Computed values

At the r2SCAN level, Ag₄Sc₅Y (space group P4/mmm) shows a mean Bader charge (Sc) of 1.24 e and a mean Bader charge (Ag) of -1.60 e. According to r2SCAN, Ca₂CrGe₃Pt₄ (space group P4̄m2) has a mean Bader charge (Ca) of 1.45 e, a mean Bader charge (Cr) of 0.87 e, a mean Bader charge (Pt) of -1.13 e and a mean Bader charge (Ge) of 0.25 e. According to r²SCAN+U+rVV10, Br₈Co₂In (space group C2/m) has a mean Bader charge (Co) of 1.09 e, a mean Bader charge (In) of 1.51 e and a mean Bader charge (Br) of -0.46 e. At the r2SCAN level, CsCdZnF6 (space group Imma) shows a mean Bader charge (Cs) of 0.95 e, a mean Bader charge (Cd) of 1.56 e, a mean Bader charge (Zn) of 1.71 e and a mean Bader charge (F) of -0.70 e. According to r2SCAN, CaIr₂Zn₃ (space group Cmcm) has a mean Bader charge (Ca) of 1.42 e, a mean Bader charge (Ir) of -1.11 e and a mean Bader charge (Zn) of 0.26 e. According to r2SCAN, Co₃Ir₃V₂ (space group Pmmm) has a mean Bader charge (V) of 1.28 e, a mean Bader charge (Co) of 0.03 e and a mean Bader charge (Ir) of -0.89 e. According to r2SCAN, Cu₂F₈Hg (space group P4/mcc) has a mean Bader charge (Cu) of 1.59 e, a mean Bader charge (Hg) of 1.47 e and a mean Bader charge (F) of -0.58 e. According to r²SCAN+rVV10, SbSe₇Sn₅ (space group Cmcm) has a mean Bader charge (Sn) of 0.97 e, a mean Bader charge (Sb) of 0.93 e and a mean Bader charge (Se) of -0.82 e. According to r2SCAN, CoNbRh (space group Cmcm) has a mean Bader charge (Nb) of 1.22 e, a mean Bader charge (Co) of -0.31 e and a mean Bader charge (Rh) of -0.91 e. According to r2SCAN, SrPdGa (space group P63/mmc) has a mean Bader charge (Sr) of 1.38 e, a mean Bader charge (Pd) of -1.21 e and a mean Bader charge (Ga) of -0.17 e. At the r²SCAN+rVV10 level, C₃₂H₂₄N₂O₂ (space group C2) shows a mean Bader charge (C) of 0.11 e, a mean Bader charge (H) of 0.06 e, a mean Bader charge (O) of -1.16 e and a mean Bader charge (N) of -1.32 e. According to r2SCAN, ordered Hf₀.₅Zr₀.₅NiPdIn (space group P4̄m2) has a mean Bader charge (Hf) of 1.65 e, a mean Bader charge (Zr) of 1.62 e, a mean Bader charge (Ni) of -0.71 e, a mean Bader charge (Pd) of -1.10 e and a mean Bader charge (In) of 0.18 e. According to r²SCAN+U, RaLa2Mn2O7 (space group I4/mmm) has a mean Bader charge (Ra) of 1.61 e, a mean Bader charge (La) of 2.11 e, a mean Bader charge (Mn) of 1.76 e and a mean Bader charge (O) of -1.34 e. According to r2SCAN, B₂SbV₅ (space group I4/mcm) has a mean Bader charge (V) of 0.87 e, a mean Bader charge (B) of -1.43 e and a mean Bader charge (Sb) of -1.49 e. At the r²SCAN+rVV10 level, As₂S₄Sn₃Te₂ (space group R3̄m) shows a mean Bader charge (Sn) of 1.08 e, a mean Bader charge (As) of 0.39 e, a mean Bader charge (Te) of -0.09 e and a mean Bader charge (S) of -0.96 e. At the r²SCAN+rVV10 level, K2LaAcTe4 (space group P2/m) shows a mean Bader charge (K) of 0.80 e, a mean Bader charge (La) of 1.77 e, a mean Bader charge (Ac) of 1.91 e and a mean Bader charge (Te) of -1.32 e.